InSe, atomically thin sheet, two monolayers in the same orientation, selenium above selenium by r2SCAN+rVV10 -> ionization potential 6.05 eV
Cs2CdPbBr3Cl3 [R3m], 1/1 SL by PBEsol -> hole mass (harmonic mean over directions) 0.562 m_e
Ge2S3Se [P3m1] by PET-MAD-S 1.6+D3(BJ) (machine-learned potential) -> formation energy -0.32 eV per atom
BaSrF4 [P4/nmm], 2 + 2 superlattice by PET-MAD-S 1.6+D3(BJ) (machine-learned potential) -> volume 17.8 Å³ per atom
PdNiGeSi [Pmm2] by SevenNet-0 (machine-learned potential) -> formation energy -0.34 eV per atom
HfNbCN [R3m], 2/2 SL by PBEsol -> density of states within about 0.4 eV of the Fermi level 0.311 states/eV per atom
GaSe, atomically thin sheet, 180°-twisted bilayer with Se in the hollow position by vdW-DF-cx -> theoretical smallest direct gap 1.538 eV
HfZrCN [P-6m2], 4/4 SL by r2SCAN -> density of states within about 0.4 eV of the Fermi level 0.230 states/eV per atom
ZrVSiGe [Pmm2] by LDA -> formation energy -0.38 eV per atom
LiMgAs [P4/nmm] by PET-OMat-S (machine-learned potential) -> formation energy -0.68 eV per atom
L10 NiPd, 1/1 SL by PBE -> net magnetic moment 0.53 μB per atom
Pb2Sn2S2TeSe [Pm], 1/1 SL by PET-MAD-S 1.6 (machine-learned potential) -> volume 29.5 Å³ per atom
In2NAs [P3m1] by MACE-MPA-0 (machine-learned potential) -> volume 21.9 Å³ per atom
ZrSSe, atomically thin sheet, bilayer, one layer rotated by 180°, S directly above Zr by HSE06@PBE (remark: doubtful) -> electron affinity 4.84 eV
GaAlBiSb [P3m1], 2/2 SL by PBEsol -> density 5.849 g/cm³, mean distance to the nearest neighbour 2.691 Å, lattice constant a 4.396 Å, lattice constant c 14.50 Å, mean distance from Bi to its 4 nearest neighbours 2.722 Å, mean distance from Sb to its 4 nearest neighbours 2.680 Å
MoSSe, atomically thin sheet, untwisted bilayer, Se facing a hollow of the other layer by r2SCAN -> theoretical smallest direct gap 1.196 eV
Sr2TiRuO6 [P4/mmm] by TPSS (remark: doubtful) -> density of states within about 0.4 eV of the Fermi level 0.343 states/eV per atom, largest spin moment on one atom 0.185 μB
MnCoNi [I4mm] by MEAM (force field) -> bulk modulus 179 GPa
GaTe, sheet by PBE+D3(BJ) -> lattice constant a 4.072 Å, mean distance to the nearest neighbour 2.561 Å, height between the outermost atoms 5.016 Å
BiSbSeTe2, sheet, two layers, parallel, Te over Sb by PBE+D3 (remark: doubtful) -> ionization potential 4.87 eV
WSSe, sheet by PBE (remark: doubtful) -> ionization potential 5.74 eV
ZrWN2 [P-6m2] by PBE -> density of states within about 0.4 eV of the Fermi level 0.184 states/eV per atom
Pb3CdTe2Se2 [P21/m], 2/2 SL by MACE-MPA-0 (machine-learned potential) -> volume 31.1 Å³ per atom
InGaS2, atomically thin sheet, bilayer, 0° twist, S atop Ga by LDA (remark: doubtful) -> electron affinity 4.59 eV